Compound; System; Method; Remark; Result
Ru(0001) surface with a 1/4 ML p(2×2) oxygen adlayer in hcp hollow sites; "N atom (in C3H9AlN; bonded to 3 C and Al) of reacted AlH3(NMe3) (split into C3H11AlN (on O and Ru) and H (on Ru)), coverage 0.99 per nm²"; r2SCAN ΔSCF on r2SCAN+rVV10 geometries; "its lab check passed, but had no case like this; other products may be lower; the hole is probably overscreened in this small cell"; N 1s BE (vs. EF, one-point calibration to experiment) 401.66 eV
hydroxylated monoclinic HfO2(-111), with 2.3 terminal OH and 2.3 bridging OH per nm²; "N atom (bonded to 2 C and Hf, and to Hf of the surface; one of 2 alike) of intact adsorbed Hf(NMe2)4, coverage 0.76 per nm²"; HSE06 ΔSCF on r2SCAN+rVV10 geometries; "its lab check passed, but had no case like this; at best metastable, as a reacted form is lower"; EB(N 1s) (adsorbate-free surface E_vac = 0, calibrated to one experimental line) 402.84 eV
α-cristobalite SiO2(101) with 4.9 single silanols per nm²; "N atom (in Cl4H2NSi2; bonded to 2 H and Si; accepting an H bond from O, donating an H bond to O) of the adsorbed product of the step O-Si(SiCl3)Cl2* + NH3 → O-Si(SiCl3)Cl(NH2)* + HCl (earlier: Si2Cl6 binds at O-H and loses Cl as HCl; SiCl3 = trichlorosilyl), coverage 0.61 per nm²"; HSE06 ΔSCF on r2SCAN+rVV10 geometries; "its lab check passed, but had no case like this; the product may have lower forms"; EB(N 1s) (adsorbate-free surface E_vac = 0, calibrated to one experimental line) 404.95 eV
Ir(111), with a quarter layer of O in fcc hollows (2×2); "N atom (bonded to 2 C and Ta; N-C 1.45 to 1.46 Å, N-Ta 2.04 Å; one of 2 alike) of intact adsorbed Ta(NMe2)5, coverage 0.98 per nm²"; r2SCAN ΔSCF on r2SCAN+rVV10 geometries; "its lab check passed, but had no case like this; at best metastable, as a reacted form is lower; the hole is probably overscreened in this small cell"; N 1s BE (vs. EF, one-point calibration to experiment) 397.67 eV
monoclinic HfO2(001) between TaN(001) electrodes; "N atom (bonded to 5 Ta at 2.03 to 2.15 Å; 4.3 Å into the electrode from the electrode's outer plane) in a stack"; r2SCAN ΔSCF; "atoms' shifts narrowly missed their lab check; one small model of the interface; the stack has a lower, rebuilt form"; "N 1s BE (vs. EF, calibrated to one measured line) 397.42 eV; EB(N 1s) − mean EB(N 1s, electrode interior) -0.29 eV"
Mo(110), with half a layer of O in threefold hollows (2×1); "N atom (in H6NSi3; bonded to 3 Si) of reacted trisilylamine (split into H6NSi3 (on Mo and O) and 3 × H (on Mo)), coverage 0.89 per nm²"; RPBE ΔSCF on r2SCAN+rVV10 geometries; "its lab check passed, but had no case like this; other products may be lower"; N 1s BE (vs. EF, one-point calibration to experiment) 397.65 eV
bare β-Si3N4(0001); "surface N atom (bonded to H and 2 Si; 0.4 Å below the adsorbate-free surface's top heavy atom) beside reacted SiMe3(NMe2) (split into C4H11NSi (on N and Si), H (on N) and CH3 (on Si)), coverage 0.67 per nm²"; HSE06 ΔSCF on r2SCAN+rVV10 geometries; "its lab check passed, but had no case like this; the surface is metastable, as it has a lower form; other products may be lower"; "EB(N 1s) (adsorbate-free surface E_vac = 0, calibrated to one experimental line) 403.76 eV; ΔBE(N 1s) vs. the substrate peak 1.10 eV"
adsorbate-free W(110); "N atom (in C8H23N4Ti; bonded to 2 C and Ti, and to W of the surface; one of 3 alike) of reacted Ti(NMe2)4 (split into C8H23N4Ti (on W) and H (on W)), coverage 0.88 per nm²"; RPBE ΔSCF on r2SCAN+rVV10 geometries; "its lab check passed, but had no case like this; other products may be lower"; N 1s BE (vs. EF, one-point calibration to experiment) 398.83 eV
gaseous tris(dimethylamido)aluminium dimer ([Al(NMe2)3]2); "N atom (bonded to 2 C and Al; one of 4 alike), isolated molecule"; HSE06 ΔSCF on r2SCAN+rVV10 geometries; its lab check passed, but lacked some of these elements; "EB(N 1s) (E_vac = 0, calibrated to one experimental line) 402.96 eV; ΔEB(N 1s) relative to N bound to 3 H in NH₃(g) -2.56 eV"
bare Cu(111); N atom (bonded to C) of intact adsorbed CN, coverage 1.14 per nm²; RPBE ΔSCF on r2SCAN+rVV10 geometries; its lab check passed, but had no case like this; N 1s BE (vs. EF, one-point calibration to experiment) 396.44 eV
bare (010) surface of NiSi (space group Pnma, b < a and b < c); "N atom (in C6H18N3Si; bonded to 2 C and Si, and to Si of the surface) of reacted SiH(NMe2)3 (split into C6H18N3Si (on Si) and H (on Ni)), coverage 0.89 per nm²"; r2SCAN ΔSCF on r2SCAN+rVV10 geometries; "its lab check passed, but had no case like this; the thin slab distorts; the surface is metastable, as it has a lower form; other products may be lower"; N 1s BE (vs. EF, one-point calibration to experiment) 400.19 eV
NH₂/H-terminated AlN(10-10) (one NH₂ on each top-layer Al, one H on each top-layer N); "surface N atom (bonded to 2 H and Al, and to Al of the adsorbate; donating 2 H bonds to N; level with the adsorbate-free surface's top heavy atom) beside the adsorbed product of the step N-H* + AlMe2(OiPr) → N-AlMe(OiPr)* + CH4, coverage 1.08 per nm²"; HSE06 ΔSCF on r2SCAN+rVV10 geometries; "its lab check passed, but had no case like this; the product may have lower forms"; "EB(N 1s) (adsorbate-free surface E_vac = 0, calibrated to one experimental line) 402.72 eV; ΔBE(N 1s) vs. the substrate peak 1.79 eV"
clean TiN(100) surface; "surface N atom (bonded to 5 Ti, and to Ru of the adsorbate; 0.1 Å below the adsorbate-free surface's top heavy atom) beside intact adsorbed (benzene)(1,3-cyclohexadiene)ruthenium, coverage 0.86 per nm²"; r2SCAN ΔSCF on r2SCAN+rVV10 geometries; "its lab check passed, but had no case like this; partly dissociated, with a bond stretched by over 18%"; "N 1s BE (vs. EF, one-point calibration to experiment) 397.38 eV; ΔBE(N 1s) vs. the substrate peak 0.16 eV; ΔBE_initial(N 1s) vs. substrate peak 0.24 eV; relaxation contribution to the N 1s chemical shift with respect to the substrate peak -0.08 eV"
monoclinic HfO2(010) between TiN(001) electrodes; "N atom (bonded to 5 Ti at 2.06 to 2.15 Å and 1 Y at 2.87 Å; bonded to the added Y; in the electrode's outer plane) at Y on Hf's site (2.8 Å into the monoclinic HfO2(010) from the electrode's outer plane) in a stack"; r2SCAN ΔSCF; "atoms' shifts narrowly missed their lab check; one small model of the interface; the stack has a lower, rebuilt form"; "N 1s BE (vs. EF, calibrated to one measured line) 396.80 eV; N 1s core-level shift (CLS) referenced to the mean binding energy within the electrode in the absence of the defect -0.23 eV"
(111)-oriented CoSi₂ with a bare surface ending in the atomic planes Si, Co, Si; "N atom (bonded to 2 C and Hf, and to Si of the surface; one of 3 alike) of intact adsorbed Hf(NEtMe)4, coverage 0.91 per nm²"; RPBE ΔSCF on r2SCAN+rVV10 geometries; its lab check passed, but had no case like this; N 1s BE (vs. EF, one-point calibration to experiment) 398.90 eV
pristine (110) facet of rutile-type TiO₂; "N atom (in C6H18HfN3; bonded to 2 C and Hf; N-C 1.45 to 1.47 Å, N-Hf 2.07 Å) of the adsorbed product of the step Hf(NMe2)4 → Hf(NMe2)3* + NMe2*, coverage 0.87 per nm²"; r2SCAN ΔSCF on r2SCAN+rVV10 geometries; "its lab check passed, but had no case like this; the product may have lower forms"; EB(N 1s) (adsorbate-free surface E_vac = 0, calibrated to one experimental line) 403.57 eV
clean NiAl(110) surface; N atom (bonded to 2 H and N) of intact adsorbed N2H4, coverage 1.08 per nm²; PBEsol ΔSCF on r2SCAN+rVV10 geometries; its lab check passed, but had no case like this; N 1s BE (vs. EF, one-point calibration to experiment) 399.75 eV
a-HfO₂/a-SiO₂ between TiN(001) electrodes with 1.7 extra O atoms per nm²; "N atom (bonded to 6 Ti at 2.11 to 2.16 Å; 4.2 Å into the electrode from the electrode's outer plane against the amorphous HfO2) in a stack"; LAK ΔSCF on r2SCAN geometries; "atoms' shifts narrowly missed their lab check; one small model of the interface"; "N 1s BE (vs. EF, calibrated to one measured line) 397.12 eV; EB(N 1s) − mean EB(N 1s, electrode interior) 0.00 eV"
hydroxylated MgO(111), with 13.1 bridging OH per nm²; "N atom (in C6H18HfN3; bonded to 2 C and Hf; accepting an H bond from O; one of 3 alike) of the adsorbed product of the step O-H* + Hf(NMe2)4 → O-Hf(NMe2)3* + HNMe2, coverage 1.09 per nm²"; r2SCAN ΔSCF on r2SCAN+rVV10 geometries; "its lab check passed, but had no case like this; the product may have lower forms"; EB(N 1s) (adsorbate-free surface E_vac = 0, calibrated to one experimental line) 400.30 eV
Si(100)-(2×1) with the dangling bond of every dimer atom saturated by one F; N atom (bonded to 2 H and N, and to Si of the surface) of intact adsorbed N2H4, coverage 0.85 per nm²; PBEsol ΔSCF on r2SCAN+rVV10 geometries; -; EB(N 1s) (adsorbate-free surface E_vac = 0, calibrated to one experimental line) 407.12 eV
clean RuAl(110) surface; N atom (bonded to H and 2 C, and to Al of the surface) of intact adsorbed pyrrole, coverage 1.00 per nm²; RPBE ΔSCF on r2SCAN+rVV10 geometries; its lab check passed, but had no case like this; N 1s BE (vs. EF, one-point calibration to experiment) 399.64 eV
bare C54-TiSi2(001); "N atom (in N2; bonded to N, and to Ti of the surface) of reacted N2O (split into N2 (on Ti) and O (on Si and Ti)), coverage 0.64 per nm²"; PBEsol ΔSCF on r2SCAN+rVV10 geometries; "its lab check passed, but had no case like this; the thin slab distorts; the surface is metastable, as it has a lower form; other products may be lower"; N 1s BE (vs. EF, one-point calibration to experiment) 399.97 eV
a-InGaZnO₄ with OH coverage of 6.9 nm⁻²; "N atom (in C8H25N4Sn; bonded to 2 C and Sn, and to Ga of the surface) of reacted Sn(NMe2)4 (turned into C8H25N4Sn (with H from the slab, on Ga and O)), coverage 0.86 per nm²"; PBEsol ΔSCF on r2SCAN+rVV10 geometries; "its lab check passed, but had no case like this; one small patch, and a learned potential made the glass; the surface is metastable, as it has a lower form; other products may be lower"; EB(N 1s) (adsorbate-free surface E_vac = 0, calibrated to one experimental line) 404.05 eV
dimerized (100) surface of Si₀.₅Ge₀.₅ with (2×1) periodicity and one hydrogen atom adsorbed on each dimer atom; "N atom (in C9H24HfN3; bonded to 2 C and Hf; one of 3 alike) of the adsorbed product of the step Si-H* + Hf(NEtMe)4 → Si-Hf(NEtMe)3* + HNEtMe, coverage 0.82 per nm²"; r2SCAN ΔSCF on r2SCAN+rVV10 geometries; "its lab check passed, but had no case like this; one random arrangement of the alloy; the product may have lower forms"; EB(N 1s) (adsorbate-free surface E_vac = 0, calibrated to one experimental line) 402.70 eV
Si₃N₄-covered GaN(1-100); mean line of the regular N atoms inside the amorphous Si3N4 in a stack; PBEsol ΔSCF on HSE06 geometries; "one small model of the interface; includes this model's interface dipole"; binding energy Eb of nitrogen 1s electrons from the top of the GaN valence band, anchored to one experimental line 395.82 eV
(001)Si/Si₃N₄ structure; mean line of the regular N atoms inside the amorphous Si3N4 in a stack; HSE06 ΔSCF; one small model of the interface; N 1s core-electron binding energy (CEBE) from the Si VBM, anchored to one measured line 397.28 eV
SiO2 on the polar faces of 4H-SiC; "added N atom (bonded to 1 C at 1.28 Å and 1 Si at 1.67 Å with an angle of 126°; 4.2 Å into the 4H-SiC from the interface at the Si face (0001) of 4H-SiC) at a C vacancy with 3 N in place of 3 Si beside it (charge -3; 3.8 Å into the 4H-SiC from the interface at the Si face (0001) of 4H-SiC) in a stack"; r2SCAN ΔSCF on HSE06 geometries; "atoms' shifts narrowly missed their lab check; one small model of the interface; includes a wider rearrangement of the stack; atoms move off their sites"; XPS binding energy of N 1s with respect to the valence band edge of 4H-SiC, calibrated to a single experimental line 394.19 eV
gaseous nitrous oxide (N2O); N atom (bonded to N), isolated molecule; RPBE ΔSCF on r2SCAN+rVV10 geometries; -; "EB(N 1s) (E_vac = 0, calibrated to one experimental line) 408.27 eV; ΔEB(N 1s) relative to N bound to 3 H in NH₃(g) 2.75 eV"
all-amorphous Al₂O₃-on-Si₃N₄ stack; mean line of the regular N atoms inside the amorphous Si3N4 in a stack; r2SCAN ΔSCF on HSE06 geometries; one small model of the interface; energy of the N 1s core level below the valence band maximum (VBM) of amorphous Si₃N₄, calibrated to a single measured line 396.55 eV
bare (001) face of beta-Mo₂N; "surface N atom (bonded to 6 Mo; 2.3 Å below the surface's top heavy atom; one of 8 alike)"; r2SCAN ΔSCF on r2SCAN+rVV10 geometries; its lab check passed, but had no case like this; "N 1s BE (vs. EF, one-point calibration to experiment) 398.23 eV; ΔBE(N 1s) vs. the substrate peak 0.21 eV; ΔBE_initial(N 1s) vs. substrate peak 0.17 eV; relaxation contribution to the N 1s chemical shift with respect to the substrate peak 0.04 eV"
a-Al₂O₃ with OH coverage of 7.2 nm⁻²; "N atom (in C8H25MoN4; bonded to H, 2 C and Mo; donating an H bond to O) of reacted Mo(NMe2)4 (turned into C8H25MoN4 (with H from the slab, on O)), coverage 0.90 per nm²"; r2SCAN ΔSCF on r2SCAN+rVV10 geometries; "its lab check passed, but had no case like this; one small patch, and a learned potential made the glass; the surface is metastable, as it has a lower form; other products may be lower"; EB(N 1s) (adsorbate-free surface E_vac = 0, calibrated to one experimental line) 404.92 eV
hydroxylated (-111) face of monoclinic-phase ZrO₂ bearing 4.5 bridging OH groups per square nanometer; N atom (bonded to 2 C and Si, and to Zr of the surface) of intact adsorbed SiMe3(NMe2), coverage 0.75 per nm²; HSE06 ΔSCF on r2SCAN+rVV10 geometries; "its lab check passed, but had no case like this; a bond of the surface opens"; EB(N 1s) (adsorbate-free surface E_vac = 0, calibrated to one experimental line) 403.62 eV